Computed values

According to rev-vdW-DF2, GaAl2As3 (Imm2) (+1% biaxial strain in the (001) plane) has an average electron effective mass of 0.08 m_e. At the r²SCAN+rVV10 level, ZrTiS3Se (P3m1, no. 156) (remark: doubtful: the gap is so narrow that the bands may be inverted) shows an average electron effective mass of 0.69 m_e. According to DFT-PBEsol, tetragonal perovskite lead(II) titanate (remark: doubtful) has an average electron effective mass of 1.02 m_e. According to DFT-PBEsol, Pb3MgSnS5 (I4mm, no. 107) (+1% isotropic strain within the (100) plane) has an average electron effective mass of 0.24 m_e. At the DFT-PBEsol level, a two-dimensional crystal of Sn2Ge2Se5S3 shows an average electron effective mass of 0.36 m_e. At the DFT (LDA) level, t-zirconium(IV) oxide shows an average electron effective mass of 0.74 m_e. At the DFT (LDA) level, LiBiSCl2 (Cmcm) shows an average electron effective mass of 0.41 m_e. At the PBE+D3(BJ) level, AlGaPAs (Pmc21) (+1.2% shear strain between [001] and [010]) shows an average electron effective mass of 0.24 m_e. At the DFT-PBE level, ordered Ga0.75Al0.25N (P3m1, no. 156) shows an average electron effective mass of 0.18 m_e. According to PW91+U, a two-dimensional crystal of copper tungsten sulfide (ΔL/L0 = +4% along the in-plane direction orthogonal to a shortest lattice vector, other dimensions clamped) (remark: doubtful) has an average electron effective mass of 1.23 m_e. At the DFT-PBEsol level, Ca2TiSnO6 (P4/mmm) shows an average electron effective mass of 0.40 m_e. At the DFT-PBE level, Ga5AlSb6 (P3m1, no. 156) (at p = 1.5 GPa) shows an average electron effective mass of 0.02 m_e. According to rSCAN, Li6CdCl8 (Fm-3m, no. 225) has an average electron effective mass of 0.46 m_e. At the DFT (r2SCAN) level, boron nitride (P-6m2, no. 187) (under biaxial strain of +4.5% in the (0001) plane, other dimensions fixed) (remark: doubtful) shows an average electron effective mass of 0.81 m_e. According to DFT (LDA), NaLiTe (Pnma, no. 62) has an average electron effective mass of 0.19 m_e. According to DFT-PBEsol, ZrSn3S8 (R-3m, no. 166) has an average electron effective mass of 0.47 m_e. At the DFT (LDA) level, YScInN3 (P3m1, no. 156) shows an average electron effective mass of 0.47 m_e. According to revPBE, A-type yttrium sesquioxide (under biaxial strain of +1% in the (0001) plane, other dimensions fixed) has an average electron effective mass of 0.81 m_e. According to DFT-PBE, ScGe2TaO6 (Fm-3m, no. 225) has an average electron effective mass of 0.28 m_e. According to AM05, Zn4SSe2Te (P3m1, no. 156) has an average electron effective mass of 0.12 m_e. At the PBE+D3(BJ) level, beta-tridymite SiO2 (P63/mmc) (+1.6% biaxial strain in the (10-10) plane) shows an average electron effective mass of 0.59 m_e. Measurements on SiO2 (amorphous) find an electron mass of 0.5 m_e (film, tunnelling effective mass, thermally grown thin oxide, Fowler-Nordheim tunnelling). According to DFT (LDA), ordered Hf0.5Ti0.5O2 (Pmn21, no. 31) ([001], [010] shear strain component = +1.12%) has an average electron effective mass of 0.93 m_e. According to DFT (LDA), Al8Te3Se3S2 (P3m1, no. 156) has an average electron effective mass of 0.52 m_e. According to GFN1-xTB (tight binding), ordered Zr0.25Ti0.75O2 (P2/m, no. 10) (-3% isotropic strain within the (100) plane) (remark: doubtful) has an average electron effective mass of 1.57 m_e.